{"compound": "CdGa4Sb4Te", "space_group": "R3m", "method": "r2SCAN+D3(BJ)-ATM", "direction-averaged hole mass mh (harmonic mean) [m0]": 0.068}
{"compound": "SrAsH", "space_group": "R3m", "method": "WC", "direction-averaged hole mass mh (harmonic mean) [m0]": 0.233}
{"compound": "LiTaRuGe", "space_group": "F-43m, cubic", "method": "DFT (r2SCAN)", "direction-averaged hole mass mh (harmonic mean) [m0]": 0.580}
{"compound": "Bi4Se3O4", "space_group": "Amm2, orthorhombic", "method": "DFT (r2SCAN)", "remark": "doubtful", "direction-averaged hole mass mh (harmonic mean) [m0]": 0.461}
{"compound": "MgCdZnTeSe2", "space_group": "C2, monoclinic", "method": "hybrid DFT (HSE06)", "direction-averaged hole mass mh (harmonic mean) [m0]": 0.376, "isotropic shear modulus μ (Hill approximation) [GPa]": 18.53, "Hill-averaged Young's modulus [GPa]": 49.33, "maximum zone-centre vibrational frequency of the computational cell [cm⁻¹]": 297.5, "mixing energy relative to MgCdZnSe3 and MgCdZnTe3 in the Imm2 structure [meV atom⁻¹]": 8.033, "Hill-averaged Poisson ratio": 0.331}
{"compound": "CoAg3C6As6", "space_group": "P-31m", "method": "DFT (r2SCAN)", "remark": "doubtful", "direction-averaged hole mass mh (harmonic mean) [m0]": 1.437}
{"compound": "NaFe2IO6", "space_group": "R3, rhombohedral", "method": "DFT-PBEsol", "remark": "doubtful", "direction-averaged hole mass mh (harmonic mean) [m0]": 1.573}
{"compound": "AlB2N2P", "space_group": "I-4m2, tetragonal", "method": "mBJ", "direction-averaged hole mass mh (harmonic mean) [m0]": 0.491}